Simulation summary

crystal; symmetry; system; theory; remark; computed band gap Eg [eV]; expt.
Mg2O3Zn; #12; -; HSE06@PBE; -; 4.7; -
F6GeK2(10-10) surface; #164; 4.9 Å film; HSE06@PBE; -; 8.1; -
SnWO5; Pm; -; HSE06@PBE; -; 2.4; -
epsilon-Cu3Sn(100) surface; #59; 4.3 Å film; WC; -; 0.0; bulk Cu3Sn (phase not stated): band gap 0 eV (a metal, no gap)
PdZn; -; (101)-oriented film, about 9 Å thick; LDA; -; 0.0; -
S3Sb2; #166; two-dimensional crystal, 1 layer; HSEsol; -; 1.1; bulk S3Sb2 (Pnma): band gap 1.62 eV
NaSi2(001) surface; #213; 4.8 Å film; rSCAN; -; 0.0; -
Hf3Sc(0001) surface; #194; 5.0 Å film; PW91; -; 0.0; -
Au2O3; Fdd2; (010) surface, 6.4 Å film; HSE06@PBE; -; 1.0; -
PtNi3Al4; P4/mmm; -; SCAN; -; 0.0; -
Ba2Cl2P2SnZr; -; two-dimensional crystal; HSE06; -; 0.9; -
BiSbSc2Se2Te4; -; two-dimensional crystal; HSE06; -; 1.2; -
InGaPAs; R3m; -; HSE06@PBE; -; 0.7; -
O3STi2; #38; -; PBE; doubtful: so small a gap may close between the k-points; 0.0; -
RuSbS; P21/c; (001) surface, 8.6 Å film; LDA; -; 0.0; -
Br6NiSn; #146; two-dimensional crystal, 2 layers; rev-vdW-DF2; -; 1.1; -
tetragonal AgInS2(110) surface; -; 8.4 Å film; revPBE; -; 1.2; bulk AgInS2 (chalcopyrite, I-42d): band gap 1.9 eV
HfS2Se2Ta; #6; -; PBE+D3(BJ); -; 0.0; -
C2KLaO6(100) surface; #31; 10.2 Å film; PBE; -; 3.5; -
Ag2PdSn(11-20) surface; #156; 9.2 Å film; r2SCAN; -; 0.0; -
alpha-quartz O2Si(0001) surface; #154; 5.5 Å film; PBE+D3; -; 3.6; bulk O2Si (quartz, P3121): band gap 9.0 eV (approximate)
AlNO4; I-4; (100) surface, 4.6 Å film; r2SCAN+rVV10; -; 3.4; -
Sb2SSeTe; R3m; sheet, 2 layers; r2SCAN+D4; -; 0.5; -
Ge3SSeTe; Cm; (010) surface, 10.0 Å film; PW91; -; 0.7; -
HfSe4Zr; -; two-dimensional crystal; TPSS; -; 0.6; -
BrClNa2; #123; -; PBE; -; 4.5; -
S3W; #130; -; GLLB-SC; -; 1.5; -
CuMnSe2(11-20) surface; #166; 5.6 Å film; PBE; -; 0.0; -
HgMgS2(11-20) surface; #160; 6.2 Å film; GLLB-SC; -; 3.3; -
AlGaNP(11-20) surface; #156; 7.1 Å film; HSE06; -; 1.9; -
InAl2N2As; P3m1; -; PBEsol; -; 0.0; -
Ir3MnSi4; #146; -; RPBE; -; 0.0; -